Calculated properties

Crystal  Symmetry  System  Method  Remark  Result
monoclinic WCoSmNaO<sub>6</sub>  P2<sub>1</sub>  temp. 300 K  r2SCAN+U  -  lattice thermal conductivity (a) 3.9 W/(m K); lattice thermal conductivity (b) 3.8 W/(m K); lattice thermal conductivity (c) 3.3 W/(m K)
rhombohedral AlGeSe  R-3m  temp. 300 K  r2SCAN+rVV10  -  lattice thermal conductivity 22 W/(m K); isotopically pure lattice thermal conductivity 25 W/(m K); lattice thermal conductivity in 100 nm grains 9.4 W/(m K); lattice thermal diffusivity 14 mm²/s; isochoric heat capacity 1.55 MJ/(m³ K); heat capacity weighted anharmonic linewidth percent of frequency 0.57
monoclinic ZnLi<sub>2</sub>GeS<sub>4</sub>  Pc  temp. 600 K  DFT-r2SCAN  -  lattice thermal conductivity 3.5 W/(m K); isotopically pure lattice thermal conductivity 3.5 W/(m K); lattice thermal conductivity in 100 nm grains 2.3 W/(m K); lattice thermal diffusivity 1.8 mm²/s; isochoric heat capacity 1.99 MJ/(m³ K); heat capacity weighted anharmonic linewidth percent of frequency 3.9
trigonal Th<sub>2</sub>PON  P3m1  temp. 600 K  DFT-r2SCAN  -  lattice thermal conductivity 6.6 W/(m K); isotopically pure lattice thermal conductivity 6.6 W/(m K); lattice thermal conductivity in 100 nm grains 4.2 W/(m K); lattice thermal diffusivity 3.2 mm²/s; isochoric heat capacity 2.06 MJ/(m³ K); heat capacity weighted anharmonic linewidth percent of frequency 2.5
BaTb2S4  Pnma  at 300 K  r2SCAN+rVV10  -  lattice thermal conductivity (a) 2.4 W/(m K); lattice thermal conductivity (b) 5.3 W/(m K); lattice thermal conductivity (c) 2.7 W/(m K)
CdHo<sub>2</sub>S<sub>4</sub> spinel  -  temp. 300 K  r2SCAN+rVV10  -  lattice thermal conductivity 5.9 W/(m K); isotopically pure lattice thermal conductivity 5.9 W/(m K); lattice thermal conductivity in 100 nm grains 2.6 W/(m K); lattice thermal diffusivity 3.8 mm²/s; isochoric heat capacity 1.55 MJ/(m³ K); heat capacity weighted anharmonic linewidth percent of frequency 1.7
CrB-type VB  Cmcm  at 600 K  DFT-r2SCAN  metallic, and in good metals electrons carry most of the heat; by r2SCAN, their part is 73 W/(m K) at 300 K; the lattice part leaves out scattering by electrons, so may be too high  lattice thermal conductivity 63 W/(m K); isotopically pure lattice thermal conductivity 64 W/(m K); lattice thermal conductivity in 100 nm grains 31 W/(m K); lattice thermal diffusivity 15 mm²/s; isochoric heat capacity 4.10 MJ/(m³ K); heat capacity weighted anharmonic linewidth percent of frequency 0.59
Ga2VO4  Imma  at 600 K  r2SCAN+U  -  lattice thermal conductivity 10 W/(m K); isotopically pure lattice thermal conductivity 10 W/(m K); lattice thermal conductivity in 100 nm grains 6.6 W/(m K); lattice thermal diffusivity 2.8 mm²/s; isochoric heat capacity 3.67 MJ/(m³ K); heat capacity weighted anharmonic linewidth percent of frequency 2.5
orthorhombic Rb<sub>2</sub>TeSe<sub>2</sub>  Cmc2<sub>1</sub>  temp. 300 K  r2SCAN+rVV10  -  lattice thermal conductivity (a) 0.74 W/(m K); lattice thermal conductivity (b) 0.49 W/(m K); lattice thermal conductivity (c) 0.72 W/(m K)
MgTa2O6  P42/mnm  at 600 K  DFT-r2SCAN  -  lattice thermal conductivity (a) 3.3 W/(m K); lattice thermal conductivity (b) 3.3 W/(m K); lattice thermal conductivity (c) 3.2 W/(m K)
cubic CoRbF<sub>3</sub>  Pm-3m  temp. 300 K  r2SCAN+U  -  lattice thermal conductivity 4.0 W/(m K); isotopically pure lattice thermal conductivity 4.0 W/(m K); lattice thermal conductivity in 100 nm grains 3.4 W/(m K); lattice thermal diffusivity 1.5 mm²/s; isochoric heat capacity 2.66 MJ/(m³ K); heat capacity weighted anharmonic linewidth percent of frequency 3.5
Sr3YCoO6  R-3c  at 600 K  r2SCAN+U  -  lattice thermal conductivity 3.8 W/(m K); isotopically pure lattice thermal conductivity 3.8 W/(m K); lattice thermal conductivity in 100 nm grains 3.0 W/(m K); lattice thermal diffusivity 1.3 mm²/s; isochoric heat capacity 2.86 MJ/(m³ K); heat capacity weighted anharmonic linewidth percent of frequency 3.3